We ran r²SCAN on Al3Pd2IrSc3 (P-62m, No. 189) and found that its unscreened plasma energy of free electrons is 3.30 eV, its least unscreened plasma energy over polarisations is 2.66 eV, its lowest plasmon is 14.02 eV, its plasmonic quality −ε1/ε2 at 633 nm is 0.13, its sunlight absorbed by an opaque piece is 42 % and its daylight through a 10 nm film is 33 %.

When inverse Heusler CoFe2Ti is calculated with r²SCAN, the absorption of a small sphere in water (400 to 700 nm) is 11 μm²/μm³ and the absorption of a small sphere in water (700 to 1350 nm) is 4.6 μm²/μm³.

We ran r²SCAN on Al3Cu2Hf2 (Cmcm, No. 63) and found that its mean Bader basin volume (Hf) is 16.2 Å³, its mean Bader basin volume (Cu) is 17.2 Å³ and its mean Bader basin volume (Al) is 15.3 Å³.

When Cs3ReH8 (I-42m) is calculated with r²SCAN, the mean Bader basin volume (Cs) is 37.1 Å³, the mean Bader basin volume (Re) is 16.2 Å³ and the mean Bader basin volume (H) is 9.6 Å³.

When CsInC2O6 (R-3, No. 148) is calculated with r2SCAN with spin–orbit coupling, the valence spin splitting is 0.00 meV, the valence spin splitting coefficient α is 0.00 eV Å, the conduction spin splitting is 0.00 meV and the conduction spin splitting coefficient α is 0.00 eV Å.

We ran r²SCAN on CuYS2 (Pnma, No. 62) and found that its mean Bader basin volume (Y) is 14.4 Å³, its mean Bader basin volume (Cu) is 13.4 Å³ and its mean Bader basin volume (S) is 27.5 Å³.

When ordered YIn0.5Al0.5 (P4/mmm, No. 123) is calculated with r²SCAN, the formation energy is -0.51 eV/atom.

When Na3Nd2TbS6 (C2/m) is calculated with r²SCAN, the electron mass (along b) is 0.50 m_e, the electron mass (along a) is 0.50 m_e and the electron mass (normal to the ab plane) is 0.69 m_e.

When ThCr2Si2-type Co2NdP2 is calculated with r²SCAN, the site moments without 4f moments (Co) is 0.88 μB.

When RhBaF6 (R-3, No. 148) is calculated with r²SCAN, the site moments (Rh) is 0.58 μB and the site moments (F) is 0.04 μB.

We ran r²SCAN on the 119Sn Mössbauer spectrum of WPd12Sn3 (P4/mmm) and found that its mean isomer shift against CaSnO3 or SnO2 is 1.66 mm/s.

We ran r²SCAN on Ni9CrV2 (P4/mmm, No. 123) and found that its volume is 11.0 Å³/atom.